Computed values

InGaZnO4 in the amorphous phase, O atom (bonded to 1 Ga and 3 Zn; 3.14 Å from the defect) at an O vacancy (charge +2; the missing O was bonded to 1 Ga and 3 Zn; nearest metals Zn at 2.1 Å, Zn at 2.1 Å, Ga at 2.1 Å, Zn at 2.3 Å and Ga at 3.1 Å) / DFT-r2SCAN (remark: not checked against measurements; a learned potential made the glass; without the cell's charged background, about 0.2 eV higher per unit of positive charge; with the core hole its sign may differ) / initial-state O 1s core-level shift (CLS) from the mean O binding energy in the defect-free film 0.41 eV / initial-state oxygen 1s core-electron binding energy minus that of the same atom without the defect 0.14 eV